Calculated properties

Compound; Space group; Method; Volumetric mass density [g cm⁻³]; Average nearest-neighbor distance ⟨d_NN⟩ [Å]; a-axis length [Å]; Mean distance between the bismuth site and the 6 closest atoms [Å]; measured
BiSe; Fm-3m; GGA-PBE; 8.176; 3.081; 6.162; 3.081; "a = 5.99 Å (halite, 298 K); BiSe (P-3m1): density 7.98 g/cm³"